DFT results

GePdPt3Si3 (Pm, No. 6) / PBE / shortest Ge–neighbor distance in the first coordination shell: 2.528 Å / maximum distance from Ge to its first-shell neighbors: 2.933 Å